We ran HSE06 hybrid DFT on L10 manganese aluminum (-2.4% (110) biaxial strain) (remark: doubtful) and found that its lowest optical phonon at the zone centre (negative if imaginary) is 253.8 cm⁻¹.

When GaAl4Sb5 in I-4m2 is calculated with PET-OMAD-S+D3(BJ) (machine-learned potential), the lowest optical phonon at the zone centre (negative if imaginary) is 48.44 cm⁻¹, the mean lattice thermal conductivity at 300 K is 28.29 W/(m K), the lattice thermal conductivity across the c axis at 300 K is 31.48 W/(m K) and the mean lattice thermal conductivity at 300 K with a single isotope of each element is 28.76 W/(m K).

We ran DFT (PBEsol) on NaAlSe$_{2}$S in Cm (remark: doubtful: it relaxed to a cell whose proportions differ from the given one's by over 8%) and found that its lowest optical phonon at the zone centre (negative if imaginary) is -145.6 cm⁻¹.

When Ge$_{11}$C$_{5}$ in P3m1 is calculated with GFN1-xTB (tight binding), the lowest optical phonon at the zone centre (negative if imaginary) is -557.2 cm⁻¹.

When PbCdSn2Se4 in P2/m (+0.8% biaxial strain in the (001) plane) is calculated with DFT (PBEsol), the lowest optical phonon at the zone centre (negative if imaginary) is 33.79 cm⁻¹.

We ran PET-OMat-S (machine-learned potential) on TiZrGe in P4/nmm and found that its lowest optical phonon at the zone centre (negative if imaginary) is 99.76 cm⁻¹.

We ran HSEsol on ZrRuFeSn in F$\bar{4}$3m (uniaxial strain ε = +2.4% along [110]) and found that its lowest optical phonon at the zone centre (negative if imaginary) is 187.3 cm⁻¹.

When PbCd$_{5}$S$_{6}$ in R3 is calculated with SevenNet-0 (machine-learned potential), the lowest optical phonon at the zone centre (negative if imaginary) is 37.13 cm⁻¹.

When W$_{4}$S$_{3}$Se$_{5}$ in P3m1 (+2.4% (0001) biaxial strain) is calculated with GFN1-xTB (tight binding), the lowest optical phonon at the zone centre (negative if imaginary) is 14.73 cm⁻¹.

We ran r2SCAN meta-GGA on AlB2PAs2 in Imm2 and found that its lowest optical phonon at the zone centre (negative if imaginary) is 158.4 cm⁻¹, its mean lattice thermal conductivity at 300 K is 102.1 W/(m K) and its mean lattice thermal conductivity at 300 K with a single isotope of each element is 103.1 W/(m K).

When Ti2Fe3P2 in R3m (on the lattice of Ti2Ru3P2) is calculated with PET-OMat-S (machine-learned potential), the lowest optical phonon at the zone centre (negative if imaginary) is 110.7 cm⁻¹.

We ran DFT (PBEsol) on ZrTiRh in P4/nmm and found that its lowest optical phonon at the zone centre (negative if imaginary) is 93.73 cm⁻¹.

When alpha-magnesium chloride is calculated with PBEsol+D3(BJ), the lowest optical phonon at the zone centre (negative if imaginary) is 164.2 cm⁻¹.

When Sc$_{2}$Ga$_{2}$AlN$_{5}$ in R3m is calculated with r2SCAN meta-GGA, the lowest optical phonon at the zone centre (negative if imaginary) is 96.53 cm⁻¹, the mean electronic relative permittivity is 7.477, the long-wavelength refractive index (mean over directions) is 2.734 and the birefringence (extraordinary less ordinary index) is -0.048.

When HgCdTe2 in P3m1 (on the lattice of PbCdTe2) is calculated with rVV10, the lowest optical phonon at the zone centre (negative if imaginary) is -27.05 cm⁻¹.

We ran MACE-MPA-0 (machine-learned potential) on SrNiPtZn$_{2}$ in Cmcm and found that its lowest optical phonon at the zone centre (negative if imaginary) is 43.35 cm⁻¹.